Computed values

Q: What does r2SCAN+rVV10//rev-vdW-DF2 give for the reaction Rh(CH2CHCHCH2)(Cp)* → Rh(Cp)* + CH2CHCHCH2* on Rh(111) precovered with 12.7 H per nm² (1.57 nm² cell) (remark: the same calculation in rev-vdW-DF2 missed its lab check on clean surfaces' barriers; no saddle was found on the path; the slab's lower magnetic state isn't used)?
A: The E_max of the proposed path vs. gas-phase reactant is -0.51 eV.